According to HISS+SOC, Ca1 Cd2 O4 Zn1 (space group Imma) has a calculated E_g of 2.87 eV.
At the PBE0 level, Al3 In1 Sb4 (space group Pmm2) (-1.6% strain applied along the [100] axis) shows a calculated E_g of 2.08 eV.